TiO2 in P4_2/nmc by DFT (r2SCAN) => lowest optical phonon at the zone centre (negative if imaginary) -71.55 cm⁻¹, mean electronic relative permittivity 7.086, long-wavelength refractive index (mean over directions) 2.662, birefringence (extraordinary less ordinary index) -0.424 [lab value: TiO2 (phase not stated): refractive index = 2.6 (at 1060 nm, 298 K); TiO2 (rutile, P42/mnm): electronic permittivity = 7.33 (low temperature), size of the birefringence = 0.287 (at 589 nm)]
CdI2-type HfSe2, under biaxial strain of +3% in the (0001) plane, other dimensions fixed by DFT (LDA) => lowest optical phonon at the zone centre (negative if imaginary) 94.43 cm⁻¹
CSi9 in R3m by PET-OMat-S (machine-learned potential) => lowest optical phonon at the zone centre (negative if imaginary) 85.23 cm⁻¹
BiSbSeTe2, nanosheet by DFT-PBE => lowest optical phonon at the zone centre (negative if imaginary) 40.04 cm⁻¹